Formula; System; Theory; Remark; Result
SiH2I adsorbed on Si-terminated tetragonal WSi2(112) precovered with 18.5 W per nm²; 1.24 nm² cell; r2SCAN+rVV10//rev-vdW-DF2; "the same calculation in rev-vdW-DF2 missed its lab check on clean surfaces; an adsorbed state may be short-lived; the layer is metastable"; formation energy taking SiH4(g), HI(g) and H2(g) as reference states -4.51 eV
silicon; complex formed by bismuth on a lattice site and bismuth on a lattice site, spin-polarized, total moment 0 μB at charge state +2 and 1 μB at charge state +1; HISS; "one charge is never the lowest (negative U); the pair isn't bound at some charges; such values missed their lab check"; "0 K emission peak width (FWHM) for capture of a CBM electron by the +2 charge state 0.04 eV; PL FWHM (0 K, hole capture, initial charge +1) 0.04 eV"